Simulation summary

crystal & space group & system & theory & result \\
\hline
hexagonal Mn₄SiO₇ & P6₃, #173 & at 300 K & r²SCAN+U & lattice thermal conductivity κL in the a direction 3.1 W m⁻¹ K⁻¹; b-axis lattice thermal conductivity 3.1 W m⁻¹ K⁻¹; lattice thermal conductivity κl in the c direction 6.6 W m⁻¹ K⁻¹ \\
Bi3W2SbO12 & P1 & holes & r²SCAN + spin-orbit coupling & absolute Seebeck coefficient S(T = 600 K) at doping level N = 1e+18 cm⁻³ 722 μV K⁻¹; absolute Seebeck coefficient S(T = 600 K) at doping level N = 1e+19 cm⁻³ 523 μV K⁻¹; absolute Seebeck coefficient S(T = 600 K) at doping level N = 1e+20 cm⁻³ 325 μV K⁻¹; absolute Seebeck coefficient S(T = 600 K) at doping level N = 1e+21 cm⁻³ 125 μV K⁻¹ \\
B-type scandia & C2/m, #12 & n-type conduction & HSE06 + spin-orbit coupling & maximum S²σ/τ at room temperature 4.4 ×10¹⁰ W/(m K² s); maximum S²σ/τ at 600 K 12 ×10¹⁰ W/(m K² s); maximum S²σ/τ at 900 K 17 ×10¹⁰ W/(m K² s) \\
tetragonal Bi₂Ni₄Zr₂HfSb₂ & I-42m, #121 & at 600 K & r²SCAN & lattice thermal conductivity κL 3.3 W m⁻¹ K⁻¹; κL (isotopically pure) 3.3 W m⁻¹ K⁻¹; lattice thermal conductivity of a polycrystal with 100 nm grains 2.4 W m⁻¹ K⁻¹; phonon thermal diffusivity Dph 1.7 mm²/s; heat capacity at constant volume (Cv) 1.98 MJ/(m³ K); heat-capacity-weighted anharmonic linewidth-to-frequency ratio in percent 1.4 \\